With r2SCAN, we obtain for an As dangling bond with mixed Al/Ga/In back bonds (one of each) near the As-terminated In0.5Ga0.5As(001)/Al2O3 interface (depth 0.8 Å in In0.5Ga0.5As from interface 2, between its lower As-terminated (001) face and Al2O3) (remark: one site in one model; the defect moves or rebonds away from this site; the same calculation in HSE06 failed its lab check on Si and SiC) a +1/-1 trap level above the In0.5Ga0.5As valence band edge of 0.18 eV.